{"compound": "o-hafnium dioxide", "space_group": "Pca2_1, no. 29", "system": "Hf-site Lu, charge 0, spin 1/2, about C1 symmetry, nucleus: Lu with 7 O at 2.13 to 2.43 Å, part of the defect, 4.66 Å from the atom with the most spin", "method": "r²SCAN on HSE06 geometries", "remark": "a lower, rearranged state exists; the defect's images may have set the spin's place; the electron may be partly the host's own", "∫(ρ↑ − ρ↓) dV over the atom's Voronoi cell [electrons]": 0.014}